CHCHCHCHCCH* + O* → CHCCHCHCCH* + OH* on Mo(111); r2SCAN+rVV10//rev-vdW-DF2 (remark: not checked against measurements); Δ_rE for separately adsorbed species: -0.49 eV
the reaction CH3CH(CH3)OH* → CH3CH(CH3)O* + H* on Al-terminated γ-TiAl(110); r2SCAN+rVV10//rev-vdW-DF2 (remark: not checked against measurements; the slab's lower magnetic state isn't used); Δ_rE for separately adsorbed species: -1.24 eV
elementary step *RhCl → *Rh + *Cl on Rh(211); optB88-vdW//rev-vdW-DF2 (remark: this method puts whole depositions too far uphill); Δ_rE for separately adsorbed species: -0.06 eV
the reaction Zn(N(CH3)2)(C2H5)* → Zn(N(CH3)2)* + C2H5* on W(110); RPBE//rev-vdW-DF2 (remark: this method puts whole depositions too far uphill); Δ_rE for separately adsorbed species: -0.35 eV
bare TiN(100) slab, reaction [C2H3O2]* + WF6 → F* + [C2H3O2]WF5* at a full inhibitor layer of acetic acid (bound by AcOH → C2H3O2* + ½ H2; 5.6 per nm²), less one molecule per cell,, in-plane cell area 1.78 nm²; optB88-vdW//r2SCAN+rVV10 (remark: not checked against measurements; other bonds change too); reaction energy from the separated reactants to the adsorbed products: -0.83 eV
CCHCHCHC* → CHCHC* + CHC* on Si-terminated Mo3Si(110); optB88-vdW//rev-vdW-DF2 (remark: not checked against measurements); Δ_rE for separately adsorbed species: 0.03 eV
reaction EtCpH* → (EtCp)* + H* on Al/Ni-terminated NiAl(110), EtCpH: 1-ethylcyclopentadiene; optB88-vdW//rev-vdW-DF2 (remark: not checked against measurements); Δ_rE for separately adsorbed species: -0.04 eV
bare Si0.5Ge0.5(100), with buckled dimers (p(2×2)), reaction Ge2H6 → GeH2* + H* + GeH3* (in which further bonds part too), 1.22 nm² cell; r2SCAN+rVV10 (remark: not checked against measurements; one random arrangement of the alloy; other bonds change too); reaction energy from the separated reactants to the adsorbed products: -2.17 eV
α-cristobalite SiO2(101) with 4.9 single silanols per nm², reaction O-SiH(NMe2)2* + OH → O-Si(NMe2)2(OH)* + H (ligand's substitution by a radical; following O-H* + SiH(NMe2)3 → O-SiH(NMe2)2* + HNMe2; the grafted Si is bonded to one O of the surface), 1.63 nm² cell; HSE06-D3(BJ)//r2SCAN+rVV10 (remark: not checked against measurements); energy change on going from the separated reactants to the separated products: -1.58 eV; ΔE_rxn from the separated reactants to the separated products, at the most favourable site found: -1.89 eV; product-complex energy relative to the separated reactants (products adsorbed, not yet desorbed): -1.61 eV; ΔE_des of the gaseous product: 0.03 eV
amorphous MoO3 with 4.1 × 10¹⁴ OH/cm² (model of Mo native oxide), reaction HfCl4 → HfCl3* + Cl*, in-plane cell area 1.46 nm²; HSE06-D3(BJ)//r2SCAN+rVV10 (remark: not checked against measurements; one patch of a glass that a learned potential made); reaction energy from the separated reactants to the adsorbed products: -1.01 eV
Ru(0001)-(2×2)-O (0.25 ML, hcp sites), reaction MoF6 → MoF5* + F*, in-plane cell area 1.01 nm²; r2SCAN+rVV10 (remark: not checked against measurements; a structure isn't fully relaxed); ΔE_rxn (separated reactants → adsorbed products, surface annealed): -1.95 eV
reaction of adsorbed RhCl with adsorbed H to give adsorbed Rh and adsorbed HCl on Al/Rh-terminated RhAl(110); rev-vdW-DF2 (remark: this method puts whole depositions too far uphill); Δ_rE for separately adsorbed species: 1.43 eV
reaction Ir(CH2CHCH2)(CH2CHCH)* → Ir(CH2CHCH2)* + CH2CHCH* on Si-terminated IrSi(011) (axes b < a < c); RPBE//rev-vdW-DF2 (remark: this method puts whole depositions too far uphill); Δ_rE for separately adsorbed species: -0.58 eV
Si(111) covered by 1 ML F (one per top Si atom), etch step (*Si)2SiF2 + F2(g) → (*Si)SiF3 + *SiF (F2 breaking the Si-Si back bond; once the site has reacted with 1 F2), 1.15 nm² slab cell; HSE06-D3(BJ)//r2SCAN+rVV10 (remark: not checked against measurements; a ligand bridges two atoms, which the equation doesn't show; an adsorbed atom starts beneath the surface; other bonds change too); reaction energy ΔE_r from the isolated reactants to the product: -6.01 eV
the reaction RuH* → Ru* + H* on Al-terminated RuAl(100); r2SCAN+rVV10//rev-vdW-DF2 (remark: this method puts whole depositions too far uphill); Δ_rE for separately adsorbed species: 0.49 eV
SiBr3I(a) → SiBr3(a) + I(a) on the Si-terminated (112) face of the tetragonal polymorph of WSi2; RPBE//rev-vdW-DF2 (remark: not checked against measurements; an adsorbate has partly split); Δ_rE for separately adsorbed species: -1.53 eV
CH2OH(ads) → CHOH(ads) + H(ads) on CoSi(100) with mixed Co/Si termination; RPBE//rev-vdW-DF2 (remark: not checked against measurements); Δ_rE for separately adsorbed species: 0.32 eV
I loss from adsorbed SiIN(C(CH3)(NCH(CH3)2))(CH(CH3)2) to give SiN(C(CH3)(NCH(CH3)2))(CH(CH3)2)* and I* on the Si termination of NiSi2(111); r2SCAN+rVV10//rev-vdW-DF2 (remark: not checked against measurements); Δ_rE for separately adsorbed species: -0.34 eV
amorphous Si3N4 with 4.3 NH2 and 4.3 NH per nm², reaction N-H* + Si2H6 → N-SiH3* + SiH4, 1.16 nm² cell; optB88-vdW//r2SCAN+rVV10 (remark: not checked against measurements; its edge-sharing tetrahedra may be unusually reactive; one patch of a glass that a learned potential made; the slab has a lower form); reaction energy from the separated reactants to the adsorbed products: -1.10 eV; ΔE_r for non-interacting reactants going to non-interacting products: -0.80 eV; gaseous product desorption energy: 0.30 eV
HCl_ads + O_ads -> OH_ads + Cl_ads on Al3Ti(110) (Al-terminated); RPBE//rev-vdW-DF2 (remark: not checked against measurements); Δ_rE for separately adsorbed species: -0.65 eV
reaction Ni(EtCp)* + H* → Ni* + EtCpH* on Ni/Si-terminated NiSi(111), EtCpH: 1-ethylcyclopentadiene; r2SCAN+rVV10//rev-vdW-DF2 (remark: this method puts whole depositions too far uphill); Δ_rE for separately adsorbed species: 0.24 eV
AlN(10-10) passivated with NH2 on Al and H on N, one on each top-layer atom, reaction N-H* + HfCl4 → N-HfCl3* + HCl (first ligand exchange), in-plane supercell area 0.93 nm²; r2SCAN+rVV10 (remark: not checked against measurements; other bonds change too); energy change on going from the separated reactants to the separated products: -0.45 eV; product-complex energy relative to the separated reactants (products adsorbed, not yet desorbed): -1.72 eV; ΔE_des of the gaseous product: 1.27 eV
the reaction Ni(CH2CHCH2)(Cp)* → Ni(cyclo[CCHCHCHCH])(CH2CHCH2)* + H* on Ni-terminated δ-Ni2Si(100) (axes b < a < c); optB88-vdW//rev-vdW-DF2 (remark: this method puts whole depositions too far uphill); Δ_rE for separately adsorbed species: 0.22 eV
surface reaction cyclo[CCCH2CCHCHCHCH](ads) → CH2CCHCHCHCHCC(ads) on PtSi(011) with Si termination (b < a < c setting); optB88-vdW//rev-vdW-DF2 (remark: not checked against measurements); Δ_rE for separately adsorbed species: -0.41 eV